Calculated properties

Crystal; Space group; Theory; Result
Mg3NiIn; Pmma, orthorhombic; r2SCAN; "400–700 nm absorption cross section per volume of a sphere in water in the small-particle limit 11 μm²/μm³; 700–1350 nm absorption cross section per volume of a sphere in water in the small-particle limit 3.3 μm²/μm³"
KMnHP3O10; P-1, triclinic; r2SCAN+U; average electron effective mass 4.00 m_e
LaCoTcO6; P312, trigonal; r2SCAN+U; energy separation to the next valence band of the same spin 0.84 eV
Ni5Pt7; Pmm2, orthorhombic; r2SCAN; "spontaneous magnetization 0.48 T; spin polarization P at the Fermi energy -36 %"
La2PdAu3; Pmm2, orthorhombic; r2SCAN; "unscreened intraband plasma energy 4.41 eV; smallest principal Drude plasma energy ħω_p 3.90 eV; lowest plasmon energy 10.65 eV; negative of the ratio of the real to the imaginary part of the permittivity at 633 nm 0.36; solar absorptance of an opaque sample 44 %; visible light transmittance of a 10 nm film 44 %"
RbCeGaS4; P2_1/m, monoclinic; r2SCAN+rVV10; "mean Rb Bader volume 28.0 Å^3; mean Ce Bader volume 18.7 Å^3; mean Ga Bader volume 11.6 Å^3; mean S Bader volume 30.4 Å^3"
Ba6NiAg3; P2_1/c, monoclinic; r2SCAN; "plasma frequency 1.74 eV; rms Fermi velocity ⟨v_F²⟩^(1/2) 2.62 ×10⁵ m/s; λ × ρ0 45.8 ×10⁻¹⁶ Ω m²; lowest free-carrier plasma energy 1.46 eV; largest principal plasma frequency 1.97 eV; resistivity scaling figure of merit ρλ for the best axis 37.8 ×10⁻¹⁶ Ω m²"
ordered Mg1.5Zn1.5As2; Cm, monoclinic; r2SCAN; "dE_g/dP 50.8 meV/GPa; calculated bandgap volume deformation potential αV -2.88 eV; calculated logarithmic volume derivative of the minimum direct bandgap -2.88 eV; bulk modulus (K) 56.8 GPa"
Ir6CuGa5; Cmmm; r2SCAN; "L* 74; color coordinate a* 2; b* 2; chroma (C*ab) 3"
K4Zn2GeSi; Amm2; r2SCAN + SOC; r2SCAN+SOC band gap 0.53 eV
In3Ga2Bi4; C2/m, monoclinic; r2SCAN+rVV10; "L* 89; color coordinate a* 0.00; b* 0.00; chroma (C*ab) 0.00"
RbKCdCl4; I4mm, tetragonal; r2SCAN+rVV10; energy offset between the first and second valence bands 0.01 eV
Sc11Ni4Ga9; Cmmm, orthorhombic; r2SCAN; resistivity–mean free path product along the worst axis 47.4 ×10⁻¹⁶ Ω m²
Zr3Al; Pm-3m, cubic; r2SCAN; "ε′(633 nm) 1.8; absorptive part ε2 of the complex permittivity for 633 nm light 20"
Dy2Zn(SO4)2(TeO3)2; P-1; r2SCAN; volume per atom 13.6 Å³ per atom
ZrTi2Pd3; P4/mmm, tetragonal; r2SCAN; "magnitude of the Ti quadrupole coupling constant 5.26 MHz; max. NQR freq. (Ti) 1.13 MHz"
FrLiPbS2; C2/m, monoclinic; HSE06; calculated energy gap 2.47 eV
BaGeSe3; C2/m; r2SCAN+rVV10; "Vzz(Ba) 7.55 ×10²¹ V/m²; Ba-site field-gradient asymmetry parameter 0.41; magnitude of the Ba quadrupole coupling constant 43.1 MHz; max. NQR freq. (Ba) 22.1 MHz; Vzz(Ge) -5.71 ×10²¹ V/m²; Ge-site field-gradient asymmetry parameter 0.95"
ordered Hf2Ge0.5Si0.5; I422, tetragonal; r2SCAN; resistivity–mean free path product along the worst axis 30.9 ×10⁻¹⁶ Ω m²
CoRu4Ir4; I4/mmm, tetragonal; r2SCAN; "cobalt 3d occupation number per atom 7.7; normalized first moment of the occupied Co 3d projected density of states about EF -2.34 eV; ruthenium 4d occupation number per atom 7.2; normalized first moment of the occupied Ru 4d projected density of states about EF -3.35 eV; iridium 5d occupation number per atom 7.8; normalized first moment of the occupied Ir 5d projected density of states about EF -3.87 eV"
SrCaAgGa; F-43m, cubic; r2SCAN; "Sr 4d partial density of states at the Fermi level per eV per Sr atom 0.60; Ca 3d partial density of states at the Fermi level per eV per Ca atom 0.40; Ag 4d partial density of states at the Fermi level per eV per Ag atom 0.071; Ga 4s partial density of states at the Fermi level per eV per Ga atom 0.017; Ga 4p partial density of states at the Fermi level per eV per Ga atom 1.40"
Y5Ag; P4/mmm, tetragonal; r2SCAN; "hyperbolic bandwidth 0.00 eV; average imaginary part of the interband relative permittivity (800–2500 nm) 27"
TiFe3; Cmcm; r2SCAN; "unscreened intraband plasma energy 4.70 eV; smallest principal Drude plasma energy ħω_p 4.46 eV; lowest plasmon energy 7.36 eV; solar absorptance of an opaque sample 43 %; visible light transmittance of a 10 nm film 21 %; hyperbolic bandwidth 0.00 eV"
IrO2; Pa-3; r2SCAN; "magnetic moment at the Ir site 0.28 Bohr magnetons; magnetic moment at the O site 0.12 Bohr magnetons"
Y2RuGeSi; C2/m; r2SCAN; "average partial charge on yttrium by Bader partitioning 1.60 e; average partial charge on ruthenium by Bader partitioning -1.10 e; average partial charge on germanium by Bader partitioning -0.62 e; average partial charge on silicon by Bader partitioning -1.48 e"
LaRhPd4; Cmmm, orthorhombic; r2SCAN; "La 5d partial density of states at the Fermi level per eV per La atom 0.24; La 4f partial density of states at the Fermi level per eV per La atom 0.043; Rh 4d partial density of states at the Fermi level per eV per Rh atom 1.31; Pd 4d partial density of states at the Fermi level per eV per Pd atom 0.64"
GaSe2; Pm, monoclinic; r2SCAN + SOC; "valence-band spin splitting Δv 0.00 meV; valence-band spin-splitting coefficient α 0.16 eV Å; conduction band spin-splitting energy 4 meV"
BaSrPuN3; C2/c, monoclinic; r2SCAN; "300 K effective density of valence-band states NV 2.1e+20 cm⁻³; energy separation to the next valence band of the same spin 0.00 eV; magnitude of the VBM offset between spin channels 0.30 eV"
HfTiZn2In; Amm2, orthorhombic; r2SCAN; heat of formation -0.26 eV per atom
NaLiPdO2; Imm2, orthorhombic; r2SCAN; "me* (DOS) 2.3 m_e; electron effective density of states (Nc) at room temperature 8.6e+19 cm⁻³; splitting between the lowest and second-lowest conduction bands 2.82 eV; hole mass 2.3 m_e; hole DOS effective mass 2.7 m_e; 300 K effective density of valence-band states NV 1.1e+20 cm⁻³"
Sr2Cu3O4Br2; I4/mmm; r2SCAN+U; "distance to the convex hull 4 meV atom⁻¹; crystal density 4.85 g/cm^3"
Ba2Sr2Cu3CoO12; Pm; r2SCAN; "mean Ba Bader volume 19.5 Å^3; mean Sr Bader volume 15.2 Å^3; mean Cu Bader volume 7.4 Å^3; mean Co Bader volume 6.6 Å^3; mean O Bader volume 11.4 Å^3"